First-principles data

| Formula | Space group | Functional | Result |
|---|---|---|---|
| RhLaSb | Pnma | r²SCAN | ħω_p (intraband, unscreened) 3.02 eV; minimum unscreened ħω_p over polarizations 2.69 eV; energy of the lowest plasmon mode 14.07 eV; fraction of incident sunlight absorbed by an opaque specimen 54 %; fraction of daylight transmitted by a 10-nm-thick film 31 %; width of the hyperbolic frequency range 0.00 eV |
| dipotassium tetraiodozincate | P2_1 | r²SCAN+rVV10 | avg. Bader charge (K) 0.84 e; avg. Bader charge (Zn) 0.80 e; avg. Bader charge (I) -0.62 e |
| Zn2Y6S3 | C2/m | r²SCAN | principal EFG component Vzz at the Zn site -5.72 ×10²¹ V/m²; ηQ(Zn) 0.02; Zn quadrupolar coupling magnitude 16.9 MHz; highest NQR transition frequency for Zn 5.06 MHz |
| SnPd2Ba2 | Fdd2 | r²SCAN | Ba-5d N(EF) per eV per Ba atom 0.096; Pd-4d N(EF) per eV per Pd atom 0.020; Sn-5s N(EF) per eV per Sn atom 0.003; Sn-5p N(EF) per eV per Sn atom 0.054 |
| ThNa2GeSe4 | P2/m | r²SCAN+rVV10 | mean Bader atomic volume of sodium 9.7 Å³; mean Bader atomic volume of thorium 21.9 Å³; mean Bader atomic volume of germanium 18.8 Å³; mean Bader atomic volume of selenium 36.5 Å³ |
| TaVCo2Sn2 | Pm | r²SCAN | avg. Bader charge (Ta) 1.20 e; avg. Bader charge (V) 1.05 e; avg. Bader charge (Co) -1.07 e; avg. Bader charge (Sn) -0.05 e |
| BaPdPtAl5 | Imm2 | r²SCAN | avg. Bader charge (Ba) 1.20 e; avg. Bader charge (Pd) -3.45 e; avg. Bader charge (Pt) -4.16 e; avg. Bader charge (Al) 1.28 e |
| TaCoKS3 | P2_1/m | r²SCAN | volume 20 A^3/atom |
| TaTi5C4 | C2/m | r²SCAN | ρ 6.34 g/cm³ |
| NaSi3As3 | Pbam | r²SCAN | ΔE(VB1–VB2) 0.00 eV |
| CsCr3V2Se8 | C2/m | HSE06 | calculated bandgap energy 0.4 eV |
| Bi3Ca9N2 | P-3m1 | r²SCAN+rVV10 | average interband ε₂ between 800 and 2500 nm 5.8 |